DFT results

A neutral Bi-on-Ni antisite defect (Bi_Ni) in Ni3In2Bi [P-6m2, #187] (36 atoms per supercell) was studied in N12, where its electronic DOS in a window of about ±0.4 eV centered on the Fermi energy equals 0.516 states/eV per atom.
Ca2SnBi4 [I4/mmm, #139] was studied in LDA, where its electronic DOS in a window of about ±0.4 eV centered on the Fermi energy equals 0.477 states/eV per atom.
Sn3Ge3Si8 [P1, #1] was studied in vdW-DF-cx, where its electronic DOS in a window of about ±0.4 eV centered on the Fermi energy equals 0.062 states/eV per atom.
Within GGA-PBEsol, Zr2CuAs4 [P-4m2, #115] is found to have an electronic DOS in a window of about ±0.4 eV centered on the Fermi energy of 0.273 states/eV per atom.
Within LDA, a neutral H interstitial defect (H_i) in Sr2Pt3Sn [R-3m, #166] (24 atoms per supercell) is found to have an electronic DOS in a window of about ±0.4 eV centered on the Fermi energy of 0.434 states/eV per atom.
PtPdAl [Pnma, #62] was studied in GGA-PBEsol, where its electronic DOS in a window of about ±0.4 eV centered on the Fermi energy equals 0.340 states/eV per atom.
Within HSE06, Ce incorporated on the Ti sublattice (Ce_Ti) in L12 TiPt3 [Pm-3m, #221] (1/8 substitution) is found to have an electronic DOS in a window of about ±0.4 eV centered on the Fermi energy of 0.434 states/eV per atom.
A neutral Mo-on-Cu antisite defect (Mo_Cu) (next to 9 Al and 3 Mo) in NbMoCu2Al8 [P312, #149] (36 atoms per supercell) was studied in v2-sregTM, where its electronic DOS in a window of about ±0.4 eV centered on the Fermi energy equals 0.532 states/eV per atom.
B incorporated on the Si sublattice (B_Si) (site 6 of 6) in Si2CGe [Pmm2, #25] (1/24 substitution) was studied in LDA, where its electronic DOS in a window of about ±0.4 eV centered on the Fermi energy equals 0.132 states/eV per atom.
MgCu5Ga2 [P4/mmm, #123] was studied in HSE06, where its electronic DOS in a window of about ±0.4 eV centered on the Fermi energy equals 0.208 states/eV per atom.
Within HSE06, V substituting for Si in NiSi2 [Fm-3m] (6.25% V) is found to have an electronic DOS in a window of about ±0.4 eV centered on the Fermi energy of 0.307 states/eV per atom.
Within HSE06, Si incorporated on the Ge sublattice (Si_Ge) (site 1 of 2) in Ti2Ge [P31m, #157] (1/9 substitution) is found to have an electronic DOS in a window of about ±0.4 eV centered on the Fermi energy of 0.457 states/eV per atom.
Within vdW-DF-C09, 6R-TaS2 (remark: doubtful: a reported test of magnetic order or of stability may not show what is said of it) is found to have an electronic DOS in a window of about ±0.4 eV centered on the Fermi energy of 0.524 states/eV per atom.
Within GGA-PBEsol, Ba2ZrMoO6 [I4/mmm, #139] is found to have an electronic DOS in a window of about ±0.4 eV centered on the Fermi energy of 0.378 states/eV per atom and a max. atomic spin moment m_s of 0.000 Bohr magnetons.
Hf incorporated on the Ca sublattice (Hf_Ca) in CaLaIr [Pnma, #62] (1/8 substitution) was studied in r²SCAN, where its electronic DOS in a window of about ±0.4 eV centered on the Fermi energy equals 0.649 states/eV per atom.
Hf4Ta3MoNb4 [I4mm] was studied in LDA, where its electronic DOS in a window of about ±0.4 eV centered on the Fermi energy equals 1.393 states/eV per atom.
Within HSE06, TiNi2Al [P63/mmc] is found to have an electronic DOS in a window of about ±0.4 eV centered on the Fermi energy of 0.494 states/eV per atom.
A neutral La self-interstitial (La_i) in LaHf2Ir2 [I4/mmm, #139] (25 atoms per supercell) was studied in LDA, where its electronic DOS in a window of about ±0.4 eV centered on the Fermi energy equals 0.698 states/eV per atom.
Within AM05, HfZr2Ni4Ge2Si2 [Immm] is found to have an electronic DOS in a window of about ±0.4 eV centered on the Fermi energy of 0.411 states/eV per atom.
Bi substituting for Te in AuTeH [P-1] (1 in 12) was studied in r²SCAN+D3(BJ), where its electronic DOS in a window of about ±0.4 eV centered on the Fermi energy equals 0.101 states/eV per atom.
Co substituting for Fe in FePtPdNi5 [P4/mmm] (1 in 4) was studied in r²SCAN, where its electronic DOS in a window of about ±0.4 eV centered on the Fermi energy equals 0.904 states/eV per atom, its spin polarization near E_F equals -61.16 %, its total spin magnetic moment of the cell equals 28.35 Bohr magnetons and its max. atomic spin moment m_s equals 3.191 Bohr magnetons.
Ti5Au2Al [I4/mmm, #139] was studied in r²SCAN+SOC, where its electronic DOS in a window of about ±0.4 eV centered on the Fermi energy equals 0.976 states/eV per atom.
ordered ZrTiGe0.5Si0.5 [P4mm, #99] was studied in LDA, where its electronic DOS in a window of about ±0.4 eV centered on the Fermi energy equals 0.842 states/eV per atom.
Sc5GeSe3S2 [Cm, #8] was studied in GGA-PBEsol, where its electronic DOS in a window of about ±0.4 eV centered on the Fermi energy equals 0.224 states/eV per atom, its G_Hill equals 52.15 GPa, its E_VRH equals 127.6 GPa, its highest Γ-point phonon frequency of the simulation cell equals 302.5 cm^-1, its formation energy referenced to the C2/m phases of Sc5GeSe5 and Sc5GeS5 equals 5.553 meV per atom and its Poisson's ratio (Hill) equals 0.224.
Ba incorporated on the Ti sublattice (Ba_Ti) in rock salt TiN (1/27 substitution) was studied in HSE12s, where its electronic DOS in a window of about ±0.4 eV centered on the Fermi energy equals 0.305 states/eV per atom.
A neutral Ag vacancy in La3Pt7Ag2 [C2/m] (36-atom cell) was studied in GGA-PBEsol, where its electronic DOS in a window of about ±0.4 eV centered on the Fermi energy equals 0.552 states/eV per atom.
Co incorporated on the Pt sublattice (Co_Pt) in PuPt2 [Fd-3m, #227] (1/16 substitution) was studied in BEEF-vdW (remark: doubtful), where its electronic DOS in a window of about ±0.4 eV centered on the Fermi energy equals 2.194 states/eV per atom, its spin polarization near E_F equals 78.20 %, its total spin magnetic moment of the cell equals 40.93 Bohr magnetons and its max. atomic spin moment m_s equals 5.307 Bohr magnetons.
A neutral missing Ti atom (V_Ti) (next to 1 C, 2 N and 3 O) in Ti6CN2O3 [P-1, #2] (36 atoms per supercell) was studied in LDA, where its electronic DOS in a window of about ±0.4 eV centered on the Fermi energy equals 0.389 states/eV per atom.
WIrCo2 [Ama2, #40] was studied in r²SCAN, where its electronic DOS in a window of about ±0.4 eV centered on the Fermi energy equals 0.555 states/eV per atom, its spin polarization near E_F equals 2.07 % and its max. atomic spin moment m_s equals 1.137 Bohr magnetons.
Within vdW-DF-C09, Mo substituting for V in Ca2VIr3 [P63/mmc] (1 in 6) is found to have an electronic DOS in a window of about ±0.4 eV centered on the Fermi energy of 0.704 states/eV per atom.
Within v2-sregTM, SrRuGe3 [P63/mmc, #194] (remark: doubtful: the average over energy may be far from the value at the Fermi level itself, and can even change the other way) is found to have an electronic DOS in a window of about ±0.4 eV centered on the Fermi energy of 0.376 states/eV per atom.
Within HSEsol, a neutral missing S atom (V_S) (site 4 of 4) in TaMoS4 [P1, #1] (36 atoms per supercell) is found to have an electronic DOS in a window of about ±0.4 eV centered on the Fermi energy of 0.255 states/eV per atom.